Calculated properties

[DD-r²SCAN] baddeleyite-type HfO2, sodium-on-hafnium substitution, spin-polarized, total moment 1 μB at charge state -2 and 0 μB at charge state -3 (remark: one charge is never the lowest (negative U); such values missed their lab check): structural relaxation energy of the q = -2 state from the atomic positions of the q = -3 state = 1.27 eV, Huang–Rhys factor S for relaxation in charge state -2 from the geometry of charge state -3 = 37, ħω_eff, charge state q = -2, along the -2/-3 configuration coordinate = 29 meV, structural relaxation energy of the q = -3 state from the atomic positions of the q = -2 state = 1.71 eV, Huang–Rhys factor S for relaxation in charge state -3 from the geometry of charge state -2 = 50, ħω_eff, charge state q = -3, along the -2/-3 configuration coordinate = 31 meV
[ωB97X-D3(BJ)] gaseous LuO⁻, singlet, anion of: lutetium monoxide: Lu Hirshfeld charge = -0.28 e, O Hirshfeld charge = -0.72 e
[CCSD(T)//ωB97X-D3(BJ)] gaseous AlMe2(NH3), name: amminedimethylaluminium (remark: not checked against measurements; spin-contaminated): electron affinity (vertical) = 0.26 eV
[HSE06 on r²SCAN geometries] amorphous InGaZnO4 generated with a cooling rate of 3 K/ps, Zn atom (bonded to 4 O; 3.40 Å from the defect) at interstitial H (charge -1; as H on metal; nearest metals Zn at 1.7 Å, Ga at 1.8 Å, Ga at 3.0 Å, Zn at 3.3 Å and Ga at 3.3 Å) (remark: such values missed their lab check; a learned potential made the glass; usually not the lowest form at this charge; includes a lasting rearrangement of the glass): electric quadrupole interaction constant C_Q(⁶⁷Zn) = 34.3 MHz
[ωB97X-D3(BJ)] gaseous Zr(OEt)⁺, triplet, cation of: ethoxozirconium: Zr Hirshfeld charge = 0.98 e, Hirshfeld charge of the OEt ligand = 0.02 e, Hirshfeld spin population on the Zr atom = 1.98, Hirshfeld ρ_spin(OEt) = 0.02
[r²SCAN+rVV10] Hf0.5Zr0.5O2:Sn (Pca2₁, Sn on 6.25% of cation sites), zero stress, one Hf15Zr15Sn2O64 SQS supercell, coherent switching path through the t-phase (remark: not checked against measurements): ferroelectric switching barrier = 58.6 meV per formula unit, relative energy of the reversed state (initial state = 0, dopants not redistributed) = 1.2 meV per formula unit, spontaneous polarization P_s (half the switched charge along c) = 52.2 μC/cm2
[transition-state theory on PBE0-D3(BJ)] gas-phase reaction GeCl4 + HF → GeFCl3 + HCl (remark: not checked against measurements; the barrier from the reactants' complex may be much higher): lg(k′/s⁻¹) at 200 °C and 100 Pa coreactant partial pressure, pseudo-first-order = -8.7, lg(k′/s⁻¹) at 300 °C and 100 Pa coreactant partial pressure, pseudo-first-order = -6.6, lg(k′/s⁻¹) at 400 °C and 100 Pa coreactant partial pressure, pseudo-first-order = -5.1
[transition-state theory on r²SCAN+rVV10] Ge(110) surface with each topmost Ge atom bonded to one H atom, etch step (*Ge)(*GeH)2GeF + HF(g) + NH3(g) → (*Ge)(*GeH)GeF2 + *GeH2 + NH3(g) (HF breaking the Ge-Ge chain bond, with NH3 as the proton's relay), periodic slab with a lateral area of 1.36 nm² (remark: this method missed its lab check on barriers): log10 of the rate constant in s⁻¹ for reaction from the adsorbed state at 25 °C = -22.0, log10 of the rate constant in s⁻¹ for reaction from the adsorbed state at 250 °C = -7.3, log10 of the rate constant in s⁻¹ for reaction from the adsorbed state at 600 °C = 0.5
[r²SCAN-D4//ωB97X-D3(BJ)] the gas-phase dissociative electron attachment e⁻ + OsO2Cl → OsOCl + O⁻ (remark: not checked against measurements; includes a large, rough spin-orbit shift): thermochemical threshold E_th(0 K) = 4.88 eV
[LAK on r²SCAN+rVV10 geometries] 2H-phase MoS2 (P63/mmc) with 12.5% substitution of V for Mo (dopant density 2.3×10²¹ cm⁻³), ordered uncharged dopants in a bulk layered crystal, r2SCAN+rVV10-optimized lattice of the undoped material, spin-orbit effects ignored (remark: the same calculation in HSE06 missed its lab check; the band is ill-defined at some k-points): hole conductivity effective mass = 0.969 m₀, bare plasma frequency ω_p = 1.81 eV
[harmonic transition-state theory on optB88-vdW//rev-vdW-DF2] reaction cyclo[CCCHCHCHCH]* → CCHCHCHCHC* on Ru/Si-terminated CsCl-type RuSi(110) (remark: the same calculation in rev-vdW-DF2 missed its lab check on barriers): log10 of the rate constant of the forward reaction in s⁻¹ at 200 °C = 0.6, log10 of the rate constant of the forward reaction in s⁻¹ at 300 °C = 2.7, log10 of the rate constant of the forward reaction in s⁻¹ at 400 °C = 4.2, log10 k_r (s⁻¹) for the reverse reaction at 300 °C = 8.7
[a collision-limit estimate on r²SCAN-D4//PBE0-D3(BJ)] gas-phase reaction B(NH2)2(NMe2) → B(NH2)(NMe2) + NH2 (remark: not checked against measurements): log10 of the upper-bound first-order rate constant (s⁻¹) in the high-pressure limit at 200 °C = -34.3, log10 of the upper-bound first-order rate constant (s⁻¹) in the high-pressure limit at 300 °C = -25.1, log10 of the upper-bound first-order rate constant (s⁻¹) in the high-pressure limit at 400 °C = -18.6